{"formula": "InAl3N3As", "sg": "R3m", "case": "+0.75% biaxial strain in the (0001) plane", "xc": "DFT (r2SCAN)", "out-of-plane strain ε⊥ for the (0001) orientation [%]": -0.463}